{"formula": "MnFe3O2(PO4)2", "sg": "P21/c, no. 14", "xc": "r2SCAN+U", "shear modulus μ [GPa]": 49, "elastic modulus [GPa]": 132}
{"formula": "BaC2O4·H2O", "sg": "C2/m, no. 12", "xc": "r2SCAN+rVV10", "shear modulus μ [GPa]": 19, "elastic modulus [GPa]": 50}
{"formula": "ZrO2", "sg": "C2/m, no. 12", "xc": "DFT (r2SCAN)", "shear modulus μ [GPa]": 32, "elastic modulus [GPa]": 84, "measured": "ZrO2 (baddeleyite, P21/c): shear modulus = 97 GPa; ZrO2 (phase not stated): Young's modulus = 200 GPa (structural ceramic)"}
{"formula": "AlSiCN", "sg": "Pna21", "xc": "DFT (r2SCAN)", "shear modulus μ [GPa]": 152, "elastic modulus [GPa]": 370}
{"formula": "B2 TiZn", "xc": "DFT (r2SCAN)", "shear modulus μ [GPa]": 60, "elastic modulus [GPa]": 155}
{"formula": "fluorite-type CoSi2", "sg": "Fm-3m", "xc": "DFT (r2SCAN)", "shear modulus μ [GPa]": 80, "elastic modulus [GPa]": 212, "measured": "Young's modulus = 160 GPa"}
{"formula": "YScFe2Si2", "sg": "P4/nmm, no. 129", "xc": "DFT (r2SCAN)", "shear modulus μ [GPa]": 52, "elastic modulus [GPa]": 131}
{"formula": "Zr3O", "sg": "R-3m, no. 166", "xc": "DFT (r2SCAN)", "shear modulus μ [GPa]": 83, "elastic modulus [GPa]": 208}
{"formula": "Co3SiC", "sg": "Cmcm, no. 63", "xc": "DFT (PBEsol)", "shear modulus μ [GPa]": 82, "elastic modulus [GPa]": 221}
{"formula": "CrNi3", "sg": "I4/mmm", "xc": "DFT (r2SCAN)", "shear modulus μ [GPa]": 107, "elastic modulus [GPa]": 271}
{"formula": "RuWO4", "sg": "P21, no. 4", "xc": "DFT (r2SCAN)", "shear modulus μ [GPa]": 111, "elastic modulus [GPa]": 290}
{"formula": "Cu7MgO8", "sg": "P-1, no. 2", "xc": "r2SCAN+U+rVV10", "shear modulus μ [GPa]": 55.2, "elastic modulus [GPa]": 146}
{"formula": "Cr4OF14", "sg": "C2/m, no. 12", "xc": "r2SCAN+U+rVV10", "shear modulus μ [GPa]": 34, "elastic modulus [GPa]": 80}
{"formula": "ScTcO4", "sg": "I41md, no. 109", "xc": "DFT (r2SCAN)", "shear modulus μ [GPa]": 85, "elastic modulus [GPa]": 225}
{"formula": "YMn2IrPd2", "sg": "Pmmm, no. 47", "xc": "DFT (r2SCAN)", "shear modulus μ [GPa]": 59, "elastic modulus [GPa]": 154}
{"formula": "Ba2LaTaO6", "sg": "C2/m, no. 12", "xc": "DFT (r2SCAN)", "shear modulus μ [GPa]": 44, "elastic modulus [GPa]": 118}
{"formula": "Mg4VO5", "sg": "I4/m, no. 87", "xc": "DFT (r2SCAN)", "shear modulus μ [GPa]": 128, "elastic modulus [GPa]": 308}
{"formula": "Ta2Cr3Pd7", "sg": "P-3m1", "xc": "DFT (r2SCAN)", "shear modulus μ [GPa]": 75, "elastic modulus [GPa]": 198}
{"formula": "V5O8", "sg": "Pbca, no. 61", "xc": "r2SCAN+U", "shear modulus μ [GPa]": 101, "elastic modulus [GPa]": 262}
{"formula": "U2Co3Al", "sg": "R-3m, no. 166", "xc": "DFT (r2SCAN)", "shear modulus μ [GPa]": 56, "elastic modulus [GPa]": 151}
{"formula": "Co2PdSb2", "sg": "Immm", "xc": "DFT (r2SCAN)", "shear modulus μ [GPa]": 26, "elastic modulus [GPa]": 70}
{"formula": "Ni2Cu3Cd4Zn3", "sg": "Amm2, no. 38", "xc": "r2SCAN+rVV10", "shear modulus μ [GPa]": 50, "elastic modulus [GPa]": 133}
{"formula": "MnIr3", "sg": "R-3m, no. 166", "xc": "DFT (r2SCAN)", "shear modulus μ [GPa]": 181, "elastic modulus [GPa]": 449}
{"formula": "Hf3Ta2Ga2Si", "sg": "Cmcm, no. 63", "xc": "DFT (r2SCAN)", "shear modulus μ [GPa]": 102, "elastic modulus [GPa]": 253}